Experimentally, SiS2 (Ibam) has a formation enthalpy of -0.8658 eV/atom (298 K). When SiS2 (Pa-3) is calculated with PET-OMat-S+D3(BJ) (machine-learned potential), the formation energy from the elements is -0.37 eV atom⁻¹.
When W3GeSi5 (Fmm2) is calculated with PBE, the density of states within about 0.2 eV of the Fermi energy is 0.110 states/eV per atom.
We ran PBE+D3(BJ) on VPt2Se6 (C2/m) (remark: doubtful: the cell's symmetry or starting geometry may have kept it from a lower structure) and found that its mean NN distance is 2.515 Å.
We ran MACE-MPA-0 (machine-learned potential) on SnHfGeSiO8 (Imm2) and found that its volume per atom is 10.7 Å3/atom.